Ag$_2$CdSiS$_2$Se$_2$ (#5), -1.6% biaxial strain in the (001) plane
functional: DFT (r2SCAN)
E$_{onset}$ (α = 10 μm⁻¹): 2.787 eV
reflectance at 589 nm: 22.91 %
refractive index at 589 nm: 2.823
imaginary refractive index (589 nm): 0.176
refractive index at 193 nm: 2.184
imaginary refractive index (193 nm): 1.506

bismuth lanthanum aluminum oxide Bi$_2$LaAlO$_6$ (#146)
functional: hybrid DFT (HSE06)
E$_{onset}$ (α = 10 μm⁻¹): 4.334 eV
reflectance at 589 nm: 14.54 %
refractive index at 589 nm: 2.232
imaginary refractive index (589 nm): 0.000
refractive index at 193 nm: 2.503
imaginary refractive index (193 nm): 1.364

strontium tantalum oxide SrTa$_2$O$_6$ (#123)
functional: DFT (PBEsol)
E$_{onset}$ (α = 10 μm⁻¹): 3.383 eV
reflectance at 589 nm: 17.78 %
refractive index at 589 nm: 2.458
imaginary refractive index (589 nm): 0.000
refractive index at 193 nm: 1.178
imaginary refractive index (193 nm): 1.616

Zr$_2$HfS$_2$Se$_4$ (#156), -0.75% biaxial strain in the (0001) plane
functional: hybrid DFT (HSE06)
E$_{onset}$ (α = 10 μm⁻¹): 2.031 eV
reflectance at 589 nm: 39.39 %
refractive index at 589 nm: 4.260
imaginary refractive index (589 nm): 0.668
refractive index at 193 nm: 2.475
imaginary refractive index (193 nm): 1.935

InSbSSe$_2$ (#156), -0.5% uniaxial strain along [11-20]
functional: HSE06+D3(BJ)
E$_{onset}$ (α = 10 μm⁻¹): 1.930 eV
reflectance at 589 nm: 45.51 %
refractive index at 589 nm: 4.964
imaginary refractive index (589 nm): 0.931
refractive index at 193 nm: 1.048
imaginary refractive index (193 nm): 1.925

PbGe$_3$Te$_4$ (#160), at 3 GPa
functional: DFT (r2SCAN)
E$_{onset}$ (α = 10 μm⁻¹): 1.046 eV
reflectance at 589 nm: 62.91 %
refractive index at 589 nm: 5.003
imaginary refractive index (589 nm): 4.234
refractive index at 193 nm: 0.975
imaginary refractive index (193 nm): 2.039

ordered Cs$_{0.5}$K$_{0.5}$CuC$_2$ (#123)
functional: M08-HX
E$_{onset}$ (α = 10 μm⁻¹): 5.319 eV
reflectance at 589 nm: 6.832 %
refractive index at 589 nm: 1.708
imaginary refractive index (589 nm): 0.000
refractive index at 193 nm: 2.048
imaginary refractive index (193 nm): 0.763

ordered LuMo$_{0.5}$W$_{0.5}$N$_3$ (#146)
functional: DD-r²SCANH
E$_{onset}$ (α = 10 μm⁻¹): 2.371 eV
reflectance at 589 nm: 35.91 %
refractive index at 589 nm: 3.991
imaginary refractive index (589 nm): 0.005
refractive index at 193 nm: 2.241
imaginary refractive index (193 nm): 1.493